DFT results

When Bi on Si's site next to Ge on Si's site in diamond cubic Si (Fd-3m) (charge +1, atom: Ge with 3 Si at 2.38 Å and 1 Bi at 2.66 Å, part of the defect) is calculated with HSE06 ΔSCF on r²SCAN geometries (remark: such values missed their lab check; one k-point can split like atoms by about 0.3 eV), the Ge 2p core-level binding energy shift relative to substitutional Ge on the Si site in charge state 0 is 0.53 eV. When polar orthorhombic (space group No. 29) Hf$_{0.5}$Zr$_{0.5}$O$_{2}$ co-substituted with La (6.25% of cation sites) and Sc (6.25% of cation sites) plus compensating O-site vacancies (3.12% of O sites) (zero external stress, random alloy modelled by one Hf$_{14}$Zr$_{14}$La$_{2}$Sc$_{2}$O$_{62}$ SQS) is calculated with r²SCAN+rVV10 (remark: the polar phase is strongly distorted), the mean static dielectric constant at fixed strain is 25.7, the low-frequency dielectric constant along [100], the long axis, at constant strain is 21.6, the clamped static relative permittivity along b is 26.2 and the ε$_{cc}$(0) at fixed strain, c being the polar axis is 29.4.